DFT results

1. Zr₃AlS (Cmcm), point defect Al_Zr× (15-fold site), 30-atom cell: TM near-Fermi-level density of states (DOS, window half-width ≈ 0.4 eV) 0.645 states/eV per atom
2. Zr8C3N5 (Cm): HSE06 near-Fermi-level density of states (DOS, window half-width ≈ 0.4 eV) 0.215 states/eV per atom
3. BaCuAs (P6₃/mmc), point defect Vac_As×, 24-atom cell: r2SCAN near-Fermi-level density of states (DOS, window half-width ≈ 0.4 eV) 0.373 states/eV per atom
4. tetragonal SrCuO₂, point defect Ca_Sr, 1 in 8: r2SCAN+SOC near-Fermi-level density of states (DOS, window half-width ≈ 0.4 eV) 0.180 states/eV per atom
5. HfNbPtS₆ (P3m1), point defect Vac_S× (site 3 of 6), 36-atom cell: LDA near-Fermi-level density of states (DOS, window half-width ≈ 0.4 eV) 0.223 states/eV per atom
6. 1T-SiTe₂, point defect Cu_Si, 1 in 9: rev-vdW-DF2 near-Fermi-level density of states (DOS, window half-width ≈ 0.4 eV) 0.449 states/eV per atom
7. Mg2AuSn (P4/mmm), Ni substituting for Au, 1 in 8: LDA (remark: doubtful) near-Fermi-level density of states (DOS, window half-width ≈ 0.4 eV) 0.338 states/eV per atom
8. Y2Ni4Ga3Si (P-4m2), neutral Ni vacancy (site 2 of 3), 30-atom cell: HSE06 near-Fermi-level density of states (DOS, window half-width ≈ 0.4 eV) 0.434 states/eV per atom
9. CuFeSe₂ (P4̄2m), point defect Cd_Cu (6-fold site), 1 in 8: PBEsol near-Fermi-level density of states (DOS, window half-width ≈ 0.4 eV) 0.504 states/eV per atom, net μ_spin per cell 0.000 μB, largest single-site spin moment (m_max) 2.853 μB
10. MnAl₁₂ (Im3̄), point defect Ga_Al, 1 in 24: PBEsol near-Fermi-level density of states (DOS, window half-width ≈ 0.4 eV) 0.314 states/eV per atom
11. ordered HfBr₂.₅I₀.₅ (Amm2): rVV10 near-Fermi-level density of states (DOS, window half-width ≈ 0.4 eV) 0.494 states/eV per atom
12. Cu₆Zn₆In (C2/m), point defect In_Cu× (site 2 of 2), 26-atom cell: HSE06 near-Fermi-level density of states (DOS, window half-width ≈ 0.4 eV) 0.158 states/eV per atom
13. Zr₂CuAs₄ (P4̄m2), point defect Vac_Cu×, 28-atom cell: HSE06 near-Fermi-level density of states (DOS, window half-width ≈ 0.4 eV) 0.191 states/eV per atom
14. PdAu₅Cu₄ (Cmmm): r2SCAN near-Fermi-level density of states (DOS, window half-width ≈ 0.4 eV) 0.265 states/eV per atom, shear modulus (VRH average) 40.06 GPa, VRH-averaged elastic modulus E 110.8 GPa, enthalpy of mixing ΔH_mix from the I4/mmm end members Au₃Cu₂ and Pd₃Cu₂ -28.96 meV atom⁻¹, Hill-averaged Poisson ratio 0.384, speed of sound (longitudinal, polycrystalline) 3.756 km/s
15. Ru5Co (P-3m1): r2SCAN near-Fermi-level density of states (DOS, window half-width ≈ 0.4 eV) 0.852 states/eV per atom, spin polarisation of the electronic states near the Fermi level -8.11 %, largest single-site spin moment (m_max) 1.790 μB
16. TiPtAl (P63/mmc), Cd substituting for Al, 1 in 12: BEEF-vdW near-Fermi-level density of states (DOS, window half-width ≈ 0.4 eV) 0.733 states/eV per atom